First-principles data

- FrSrSb (P4/nmm): r2SCAN+rVV10 ΔH_f -1.0 eV atom⁻¹
- V2Co (P42/mnm, #136): DFT-r2SCAN atomic volume 12 A^3/atom
- Ca2RhIr4B4 (Fmmm, #69): DFT-r2SCAN ΔH_f -0.7 eV atom⁻¹
- HfTaFe2 (P4/mmm, #123): DFT-r2SCAN average Bader charge of Hf 1.31 e, average Bader charge of Ta 0.71 e, average Bader charge of Fe -1.01 e